PBEsol ΔSCF on r2SCAN+rVV10 geometries gives a Cl atom (in Cl3Zr; bonded to Zr, and to 2 Zn of the surface) of reacted ZrCl4 (split into Cl3F2Zr (with F2 from the slab, on O and Zn) and Cl (on Zn)) on wurtzite ZnO(101̄0) fluorinated to 11.9 F/nm² (coverage 0.75 per nm²) (remark: not checked against measurements; the surface is metastable, as it has a lower form; other products may be lower) a chemical shift ΔEb of the chlorine 2p3/2 binding energy relative to chlorine bonded to zirconium in ZrCl₄ vapour of -0.27 eV.